crystal & space group & system & theory & density of states N(E) averaged over approximately E$_F$ ± 0.4 eV [states/eV per atom] \\
\hline
Ag$_2$Mg$_3$Rh & P4/mmm & substitutional gold impurity at the magnesium site (13-fold site), 1 of 12 replaced & HSE06 & 0.261 \\